Simulation summary

When interstitial He in Cu (Fm-3m) (in the lowest form on its migration path) is calculated with RPBE (remark: the same calculation in PBEsol missed its lab check), the trace of the relaxation volume tensor is 13.1 Å^3.